crystal & symmetry & functional & result & expt. \\
\hline
Sr$_{2}$La$_{2}$MoO$_{8}$ & C2/m & r²SCAN & ρ 5.58 g/cc; decomposition energy (negative if stable) 166 meV per atom; atomization energy per atom 6.06 eV atom⁻¹ & - \\
Lu2Cr4Al3C3 & C2/m & r²SCAN & ρ 7.07 g/cc; atomization energy per atom 5.06 eV atom⁻¹; total density of states (TDOS) at E$_{F}$ 0.35 per eV per atom & - \\
α-NaAlH$_{4}$ & - & r²SCAN & ρ 1.32 g/cc; decomposition energy (negative if stable) -14 meV per atom; atomization energy per atom 2.54 eV atom⁻¹ & density 1.27 g/cm³ (powder, over 98% pure) \\
RbCoO$_{2}$ & P4/nmm & r²SCAN+U & ρ 4.75 g/cc & RbCoO2 (orthorhombic, Pbca): density 4.46 g/cm³ (powder, directly measured, not X-ray density) \\